Simulation summary

Q: What does hybrid DFT (HSE06) give for O interstitial near the interfaces of HfO$_{2}$ on SiO$_{2}$ on Si(110) (2.3 Å into the amorphous HfO2 from interface 3, the second interface of SiO2 with HfO2, bonded to 3 Hf + 1 O at charge 0, bonded to 2 Hf at charge -2) (remark: one site in one model)?
A: The net spin magnetic moment in charge state 0 is 0.00 Bohr magnetons, the O–O bond length, the shortest bond of the O atom, in charge state 0 is 1.463 Å and the IAO atomic charge of O for the defect in charge state 0 is -0.45 e.

Q: What does DFT (r2SCAN) give for a freestanding 2.29 nm thick membrane with (110) surface orientation, made of cubic OsSi (space group Pm$\bar{3}$m) (11-layer slab)?
A: The g(E$_{F}$), electronic density of states per atom at the Fermi level is 0.244 states/(eV atom).